gas-phase reaction SiMe3(NMe2) → SiHMe3 + MeN=CH2
functional: transition-state theory on r2SCAN-D4//PBE0-D3(BJ)
remark: not checked against measurements
log10 of the high-pressure-limit unimolecular rate constant k∞ in s⁻¹ at 200 °C: -22.9
log10 of the high-pressure-limit unimolecular rate constant k∞ in s⁻¹ at 300 °C: -16.6
log10 of the high-pressure-limit unimolecular rate constant k∞ in s⁻¹ at 400 °C: -12.2

gas-phase reaction SnCl3(NHiPr) → SnCl3(NH2) + propene
functional: transition-state theory on r2SCAN-D4//PBE0-D3(BJ)
remark: not checked against measurements
log10 of the high-pressure-limit unimolecular rate constant k∞ in s⁻¹ at 200 °C: -13.2
log10 of the high-pressure-limit unimolecular rate constant k∞ in s⁻¹ at 300 °C: -8.5
log10 of the high-pressure-limit unimolecular rate constant k∞ in s⁻¹ at 400 °C: -5.2

gas-phase reaction Sr(OtBu)2 → Sr(OH)(OtBu) + Me2C=CH2
functional: transition-state theory on CCSD(T)//PBE0-D3(BJ)
remark: not checked against measurements
log10 of the high-pressure-limit unimolecular rate constant k∞ in s⁻¹ at 200 °C: -15.4
log10 of the high-pressure-limit unimolecular rate constant k∞ in s⁻¹ at 300 °C: -10.5
log10 of the high-pressure-limit unimolecular rate constant k∞ in s⁻¹ at 400 °C: -6.9

gas-phase reaction V(NtBu)(OtBu)3 → V(NtBu)(OH)(OtBu)2 + Me2C=CH2
functional: transition-state theory on PBE0-D3(BJ)
remark: not checked against measurements
log10 of the high-pressure-limit unimolecular rate constant k∞ in s⁻¹ at 200 °C: -9.7
log10 of the high-pressure-limit unimolecular rate constant k∞ in s⁻¹ at 300 °C: -5.5
log10 of the high-pressure-limit unimolecular rate constant k∞ in s⁻¹ at 400 °C: -2.5